First-principles data

Calculations on Lu₂Pt₂BiSb (R3m, rhombohedral) with PET-OMAD-S (machine-learned potential) yield an elastic constant C44 of 49.15 GPa, a Poisson's ratio (Hill average) of 0.290, a longitudinal speed of sound in a polycrystal of 3.595 km/s, a transverse speed of sound in a polycrystal of 1.956 km/s and an elastic Debye temperature of 227.8 K.